Computed values

Q: What does r2SCAN on HSE06 geometries give for the complex formed by an interstitial C atom and an interstitial N atom in Si-I (charge 0, spin 1/2, about Cs symmetry, nucleus: Si with 4 Si at 2.32 to 2.36 Å, 3.42 Å from the atom with the most spin, mean of 2 alike)?
A: The Voronoi atomic spin population ρ is 0.037 electrons.

Q: What does r2SCAN on HSE06 geometries give for Ni on Si's site in 4H-SiC (space group P63mc) (4H polytype, charge +1, spin 1/2, on the hexagonal site of Si, about Cs symmetry, nucleus: Ni with 4 C at 1.92 to 1.94 Å, part of the defect and with the most spin)?
A: The Voronoi atomic spin population ρ is 0.526 electrons.

Q: What does r2SCAN on HSE06 geometries give for the complex formed by the Hf vacancy and an interstitial H atom in HfSiO4 (space group I4_1/amd, tetragonal) (charge 0, spin 1/2, about C1 symmetry, nucleus: O with 1 Si at 1.61 Å and 2 Hf at 2.13 to 2.27 Å, 2.73 Å from the atom with the most spin) (remark: this charge is never the stable one)?
A: The Voronoi atomic spin population ρ is 0.036 electrons.

Q: What does HSE06 hybrid DFT give for the complex formed by a B substitutional on Si and a B substitutional on Si in α-quartz SiO2 (space group P3_221, trigonal) (charge -1, spin 1/2, about C1 symmetry, nucleus: Si with 4 O at 1.59 to 1.63 Å, 3.42 Å from the atom with the most spin)?
A: The Voronoi atomic spin population ρ is 0.000 electrons and the d contribution to the site's PAW-sphere spin magnetisation is 0.001 electrons.

Task: estimate the HSE06 hybrid DFT result for Ta on Hf's site in monoclinic HfO2 (space group P21/c) (charge 0, spin 1/2, about C1 symmetry, nucleus: Hf with 7 O at 2.05 to 2.25 Å, 3.44 Å from the atom with the most spin).
Answer: Voronoi atomic spin population ρ 0.008 electrons and d contribution to the site's PAW-sphere spin magnetisation 0.007 electrons

Task: estimate the DD-PBE0 on HSE06 geometries result for Rh on Ga's site in InGaZnO4 (space group P2/m) (Ga and Zn ordered in rows, charge +1, spin 1/2, about Cs symmetry, nucleus: Rh with 5 O at 1.86 to 2.05 Å, part of the defect and with the most spin).
Answer: Voronoi atomic spin population ρ 0.652 electrons

Q: What does r2SCAN on HSE06 geometries give for B on Si's site next to C on N's site in β-Si3N4 (space group P63/m) (charge +1, spin 1/2, on the N site with 3 Si at a mean 1.73 Å, about C1 symmetry, nucleus: Si with 4 N at 1.71 to 1.91 Å, 2.81 Å from the atom with the most spin)?
A: The Voronoi atomic spin population ρ is 0.022 electrons.

Q: What does DD-PBE0 on HSE06 geometries give for a vacancy of O in monoclinic ZrO2 (space group P21/c) (charge +1, spin 1/2, on the O site with 3 Zr at a mean 2.09 Å, about C1 symmetry, nucleus: Zr with 6 O at 2.04 to 2.26 Å, 3.47 Å from the atom with the most spin)?
A: The Voronoi atomic spin population ρ is 0.202 electrons.